Calculated properties

Within DFT-HSE06, hexagonal Ta4GeSiN2 (#187) (remark: doubtful: it includes the strain energy of another functional's geometry) is found to have a formation energy of -0.60 eV per atom.
Within PET-OMAD-S (machine-learned potential), monoclinic ZnCdCaS3 (#8) is found to have a formation energy of -1.09 eV per atom.
Within DFT-PBEsol, tetragonal Pt4V3Hf (#107) is found to have a formation energy of -0.48 eV per atom.
Within DFT-PBEsol, Ta3NbPt (Cm) is found to have a formation energy of -0.27 eV per atom.
Within DFT (LDA), Sc3AsS2 (Immm) (remark: doubtful: it includes the strain energy of another functional's geometry) is found to have a formation energy of -1.91 eV per atom.
Within RPA@r2SCAN, Zr3SiO8 (I-42m) is found to have a formation energy of -3.51 eV per atom.
Y2Hf2GeSi (P4mm) was studied in DFT-HSE06 (remark: doubtful: it includes the strain energy of another functional's geometry), where its formation energy equals -0.72 eV per atom.
Experiment gives AlPO4 (berlinite, P3121) a formation enthalpy of -1733.4 kJ/mol, or -2.9942 eV/atom (298.15 K). Within DFT-HSE06, monoclinic aluminum phosphate (#13) is found to have a formation energy of -2.44 eV per atom.
Within MACE-MPA-0 (machine-learned potential), tetragonal Zn2AuZr3 (#123) is found to have a formation energy of -0.34 eV per atom.
Within DFT-PBEsol, tetragonal Co2LaSrN2 (#115) is found to have a formation energy of -0.74 eV per atom.
Within r2SCAN+rVV10, Ta2Ti3Mn (R-3m) is found to have a formation energy of -0.01 eV per atom.
Within TM, cubic AuPt7 (#225) is found to have a formation energy of 0.03 eV per atom.